[PBE0-D3(BJ) on r2SCAN+rVV10 geometries] PSG with a 1:8 P:Si atomic ratio (modeled as Si₃₂P₄O₇₄), reaction P-O + HF → P-F + H-O of one molecule with one P-O bond, at one 1.58 Å bond picked for a low transition state, with the attacked P bonded to 4 O, and the leaving O to 2 P at an angle of 132° to the bond (remark: barely checked against measurements; the glass is a bond-switching model; other bonds change too; probably about 0.2 eV too low, to judge by coupled cluster on molecules; the highest of 3 saddles; the H passes by way of another atom; a higher saddle may lie on the way): ΔE‡ (relative to the separated gas molecule and glass) = 0.54 eV
[scalar-relativistic r2SCAN] isolated neutral Kr–W diatomic system, lowest electronic state found, classical scattering by the repulsive part of the potential, W striking Kr at rest, by laboratory energy (remark: not checked against measurements): nuclear contribution to the stopping cross section at 319 eV = 700 eV Å², nuclear contribution to the stopping cross section at 958 eV = 1330 eV Å², nuclear contribution to the stopping cross section at 3194 eV = 2470 eV Å², nuclear contribution to the stopping cross section at 9582 eV = 4110 eV Å²